Simulation summary

We ran r2SCAN+rVV10 on NbPbCsS4 [P21/m, monoclinic] and found that its electron mass (along b) is 1.9 m_e, its electron mass (at 6° from a) is 2.0 m_e and its electron mass (at 6° from the normal to the ab plane) is 19 m_e.
When Rb2KCdH5 [I4/mcm] is calculated with r2SCAN meta-GGA, the electron mass (in the ab plane) is 0.61 m_e and the electron mass (along c) is 0.51 m_e.
We ran r2SCAN meta-GGA on Sr2CuB2O6 [C2/m, monoclinic] and found that its electron mass (along b) is 1.7 m_e.
We ran r2SCAN meta-GGA on Yb2O2CN2 [P-3m1, trigonal] and found that its electron mass (in the ab plane) is 33 m_e and its electron mass (along c) is 48 m_e.
When ZrEr3Tl3Se8 [R-3m, rhombohedral] is calculated with r2SCAN+rVV10, the electron mass (in the ab plane) is 0.55 m_e and the electron mass (along c) is 6.3 m_e.
We ran r2SCAN+rVV10 on Pu3PaRb3S8 [R-3m, rhombohedral] and found that its electron mass (in the ab plane) is 38 m_e.
We ran r2SCAN+rVV10 on GaC3NH12 [R3m, rhombohedral] and found that its electron mass (in the ab plane) is 20 m_e and its electron mass (along c) is 0.82 m_e.
When C11H10N2O5S [P-1, triclinic] is calculated with r2SCAN+rVV10, the electron mass (at 19° from [011]) is 4.0 m_e, the electron mass (at 19° from [01−1]) is 5.6 m_e and the electron mass (at 5° from the normal to the bc plane) is 34 m_e.
We ran r2SCAN+rVV10 on Au4AtCl3 [Cmm2, orthorhombic] and found that its electron mass (along b) is 0.75 m_e, its electron mass (along a) is 0.76 m_e and its electron mass (along c) is 1.0 m_e.
We ran r2SCAN meta-GGA on SrTe3O8 [P42/m, tetragonal] and found that its electron mass (in the ab plane) is 1.5 m_e and its electron mass (along c) is 0.31 m_e.
We ran r2SCAN+rVV10 on Cu2P8Se3I2 [Pbcm, orthorhombic] and found that its electron mass (along c) is 0.67 m_e, its electron mass (along a) is 0.69 m_e and its electron mass (along b) is 1.8 m_e.
When Mg2GeSe4 [I-42m, tetragonal] is calculated with r2SCAN+rVV10, the electron mass (in the ab plane) is 0.88 m_e and the electron mass (along c) is 0.66 m_e.
When MoRb2OBr5 [I4mm, tetragonal] is calculated with r2SCAN+U+rVV10, the electron mass (in the ab plane) is 6.7 m_e and the electron mass (along c) is 3.6 m_e.
When Ta2Co2AlSb [I-42d] is calculated with r2SCAN meta-GGA, the electron mass (in the ab plane) is 1.4 m_e and the electron mass (along c) is 1.4 m_e.
When ThK2O3 [C2/m, monoclinic] is calculated with r2SCAN meta-GGA, the electron mass (along b) is 0.54 m_e and the electron mass (across that direction) is 0.51 m_e.
When VRaRbS4 [P21/m, monoclinic] is calculated with r2SCAN+rVV10, the electron mass (along b) is 1.5 m_e, the electron mass (at 17° from the normal to the ab plane) is 3.5 m_e and the electron mass (at 17° from a) is 5.2 m_e.
When PrTlP2S7 [P21/c, monoclinic] is calculated with r2SCAN+rVV10, the electron mass (at 5° from [101]) is 1.4 m_e, the electron mass (along b) is 3.4 m_e and the electron mass (at 8° from [10−1]) is 5.0 m_e.
When ZrP2O7 [Pnnm] is calculated with r2SCAN meta-GGA, the electron mass (along b) is 0.85 m_e, the electron mass (along c) is 0.90 m_e and the electron mass (along a) is 1.4 m_e.
We ran r2SCAN meta-GGA on Fr2NaAl3F12 [R-3m] and found that its electron mass (in the ab plane) is 0.45 m_e and its electron mass (along c) is 0.46 m_e.
When K2CaCr2O8·2H2O [P-1, triclinic] is calculated with r2SCAN meta-GGA, the electron mass (at 5° from [110]) is 4.8 m_e, the electron mass (at 12° from [1−10]) is 7.9 m_e and the electron mass (at 7° from the normal to the ab plane) is 11 m_e.
We ran r2SCAN meta-GGA on Li5AsS4Br2 [Amm2, orthorhombic] and found that its electron mass (along b) is 0.79 m_e, its electron mass (along a) is 1.6 m_e and its electron mass (along c) is 4.0 m_e.
We ran r2SCAN+rVV10 on C14H14Mn2N2O16P2 [P-1, triclinic] and found that its electron mass (at 8° from [110]) is 0.97 m_e and its electron mass (at 2° from [1−10]) is 3.3 m_e.
When Cs2Tl3F5 [C2/m] is calculated with r2SCAN meta-GGA, the electron mass (along b) is 0.33 m_e, the electron mass (at 2° from the normal to the ab plane) is 0.90 m_e and the electron mass (at 2° from a) is 1.3 m_e.
When Cu2RbBrCl2 [P21/m, monoclinic] is calculated with r2SCAN+rVV10, the electron mass (at 8° from [10−1]) is 0.44 m_e, the electron mass (at 10° from [101]) is 0.48 m_e and the electron mass (along b) is 0.49 m_e.